First-principles data

## TlInTeS4 (space group I-4)
HSE06 results
remark: doubtful: it includes the strain energy of another functional's geometry
alloy formation enthalpy from the I4/m parent compounds In2TeS4 and Tl2TeS4: 1.388 meV per atom